First-principles data

r²SCAN run on ZrO2: monoclinic ZrO2 with 1 N and 3 H added, and 2 O removed, in charge state +2, structure b7592f finished: E_rel (start = 0) = -4.85 eV
r²SCAN run on CaAcSi2 (Pmmn, orthorhombic) finished: formation energy per atom = -0.61 eV atom⁻¹
GGA-PBE run on barium monosilicide (BaSi) (Pnma, orthorhombic) finished: mass density = 4.40 g/cm³, E_compound − E_competing phases = 11 meV atom⁻¹, cohesive energy = 3.66 eV atom⁻¹, density of states at the Fermi level = 0.23 per eV per atom; vs experiment: BaSi (Cmcm): density 4.433 g/cm³ (X-ray)
Our DFT code (r2SCAN) run on MoS2 (dopant: Nb, doping density: 10^19/cm³, growth: 475 °C at anion share 0.1) finished: log10 p (cm^-3) = 18.46, acceptor level measured from the valence-band edge = 0.0980 eV, thermodynamic supersaturation = -0.186 eV
r2SCAN+rVV10 run on MnBrCl (P2/m, monoclinic) finished: exfoliation energy (E_exf) = 12.4 meV/Å²
VASP (HSE06 single points, Freysoldt) run on 3-fold coordinated VO with neighboring Ti and Sr in HfO2 for Δμ(O) = −4.5 eV (remark: Fermi level 2 eV below the conduction edge) finished: ΔEf = 2.33 eV
GGA-PBE run on ScZr2W6 (P-3m1, trigonal) finished: net magnetic moment μ = 0.00 μB per atom
r²SCAN run on RbLa2H2S2 (P-3m1, trigonal), (01-15) face finished: γ_surf = 0.42 J/m2